Calculated properties

V₆GeP (#200) by DFT (r2SCAN) -> centre of the filled V d states -1.52 eV